Calculated properties

Sr2AuZn3Ge4 (space group P-4m2) | r2SCAN | principal EFG component V_zz at the Au site -7.03 ×10²¹ V/m² | Au quadrupolar asymmetry parameter η_Q 0.00
Mn3Cr4CmO12 (space group Im-3), at 600 K | r2SCAN+U | frequency at which the normalised accumulated lattice thermal conductivity for 100 nm crystallites reaches 50% 111 1/cm | frequency at which the normalised accumulated lattice thermal conductivity for 100 nm crystallites reaches 90% 379 1/cm
Sc5Nb2C5 (space group C2/m) | r2SCAN | shortest Nb–C bond length 2.14 Å | shortest Sc–C bond length 2.25 Å
Cu2InGaTe2Se2 (space group C2) | GW (G₀W₀@r2SCAN) | theoretical direct band gap 0.91 eV | theoretical band gap in the presence of spin-orbit coupling 0.80 eV | theoretical minimum direct band gap with spin-orbit coupling 0.80 eV
Yb2MnH6 (space group Fm-3m) | r2SCAN | Yb 5d partial density of states at the Fermi level per eV per Yb atom 0.061 | Yb 4f partial density of states at the Fermi level per eV per Yb atom 4.33 | Mn 3d partial density of states at the Fermi level per eV per Mn atom 0.47 | H 1s partial density of states at the Fermi level per eV per H atom 0.003
NaMgIrH4 (space group P21/m), 193Ir Mössbauer spectrum | r2SCAN | quadrupole splitting (QS) at the Ir site -2.37 mm/s | principal EFG component V_zz at the Ir site -15.3 ×10²¹ V/m² | Ir quadrupolar asymmetry parameter η_Q 0.22
Sr2Zn2As3 (space group C2/m) | HSE06 + SOC | ratio of electrical conductivity to relaxation time along the highest-conductivity axis at 300 K without doping 1.7e-05 ×10¹⁸ per Ω m s | undoped σ/τ along the second-best conducting axis at 300 K 1.1e-05 ×10¹⁸ per Ω m s
NaAuP (space group C2/m) | r2SCAN | principal EFG component V_zz at the Au site -52.7 ×10²¹ V/m² | Au quadrupolar asymmetry parameter η_Q 0.77
Bi6HfO8(PO4)2 (space group C2), iron dopant on a hafnium site, under the most favorable growth conditions for the defect | r2SCAN with HSE06 band edges (remark: further charges may be stable) | energy of formation for net charge 0 with the electron chemical potential at the VBM 0.38 eV | energy of formation for net charge -1 with the electron chemical potential at the VBM 1.84 eV | energy of formation for net charge -2 with the electron chemical potential at the VBM 5.21 eV
CrRuGa (space group I4mm) | r2SCAN + SOC | MAE per unit volume 0.55 MJ/m³ | magneto-crystalline anisotropy energy E_MCA 0.14 meV per magnetic atom
FrAuGa (space group Cmce), Mössbauer hyperfine parameters of 197Au | r2SCAN | quadrupole splitting (QS) at the Au site -5.33 mm/s | principal EFG component V_zz at the Au site -50.0 ×10²¹ V/m² | Au quadrupolar asymmetry parameter η_Q 0.18
TiFePt6 (space group P4/mmm) | r2SCAN + SOC | orbital moment μ_L of Fe for spins parallel to the a axis 0.053 Bohr magnetons | Fe orbital moment for magnetization along the c axis 0.052 Bohr magnetons
Ca4GeP (space group P4/mmm) | r2SCAN | bare plasma frequency ω_pl 2.03 eV | root-mean-square Fermi velocity 3.34 ×10⁵ m/s | ρ·λ 43.9 ×10⁻¹⁶ Ω m² | lowest plasma frequency ω_p 1.65 eV | largest principal plasma frequency 2.64 eV | ρλ product along the best axis 27.7 ×10⁻¹⁶ Ω m²
AgZnAlF6 (space group P-31c), indium dopant on a zinc site, under the most favorable growth conditions for the defect | r2SCAN with HSE06 band edges (remark: further charges may be stable) | energy of formation for net charge +1 with the electron chemical potential at the VBM -0.72 eV
Hf2ON2 (space group P1), nitrogen vacancy, at (0.74, 0.49, 0.95) on Wyckoff site 1a, growth optimized to form this defect | r2SCAN with HSE06 band edges | formation energy for E_F in the middle of the band gap 1.29 eV
GeAt4O12 (space group P-1), antimony dopant on a germanium site, chemical potential limit: equilibrium with host decomposition phases | r2SCAN with HSE06 band edges (remark: further charges may be stable) | formation energy for E_F in the middle of the band gap -0.55 eV
CaBiAuSe3 (space group P21/m), Mössbauer hyperfine parameters of 197Au | r2SCAN+rVV10 | quadrupole splitting (QS) at the Au site 3.44 mm/s | principal EFG component V_zz at the Au site 32.1 ×10²¹ V/m² | Au quadrupolar asymmetry parameter η_Q 0.25
TiN(001) on litharge-type PbO(001) | r2SCAN+rVV10 with HSE06 band edges | n-type SBH 0.10 eV
KAuF4 (space group I4/mcm), 197Au Mössbauer spectrum | r2SCAN | quadrupole splitting (QS) at the Au site -1.94 mm/s | principal EFG component V_zz at the Au site -18.3 ×10²¹ V/m² | Au quadrupolar asymmetry parameter η_Q 0.09
Bi2Ge3Te6 (space group R-3m), electrons | r2SCAN + SOC (remark: The undoped crystal's own electrons and holes change the coefficient by 10 μV/K or more up to 10¹⁹ per cm³ at 300 K, up to 10¹⁹ at 600 K and up to 10²⁰ at 900 K, and the second set's often at heavier doping and lower temperature too. Those values, of which some even have their sign reversed, hang on the gap, and on giving electrons and holes the same relaxation time. r2SCAN usually makes a gap too narrow. HSE06 gives these bands a gap of 0.19 eV) | Seebeck coefficient S at T = 300 K and doping concentration 1e+18 cm⁻³ 17 μV/K
AgP3O9 (space group C2221), at a temperature of 300 K | r2SCAN | ω at 50% κ_ph accumulation 58 1/cm
Sr2CuRuO6 (space group I4/m) | r2SCAN | mean atomic spin moment of ruthenium including its induced spin density 2.05 Bohr magnetons
Fe2NiAu (space group P4/mmm) | r2SCAN + SOC | MAE per unit volume 2.64 MJ/m³ | magneto-crystalline anisotropy energy E_MCA 0.29 meV per magnetic atom | magnetocrystalline anisotropy field μ₀H_A 4.3 T | magnetic hardness parameter κ 1.19 | upper limit of the energy product 465 kJ/m³
NaBr2Cl6 (space group C2/c) | HSE06 | maximum magnitude of the atomic-sphere moment μ(Br) 0.17 Bohr magnetons | maximum magnitude of the atomic-sphere moment μ(Cl) 0.13 Bohr magnetons